First-principles data

- 4H-SiC [P63mc], -3% uniaxial strain along [0001], other dimensions held: MEAM (force field) elastic strain energy 17.08 meV atom⁻¹, uniaxial stress (+ tensile, − compressive) -17.35 GPa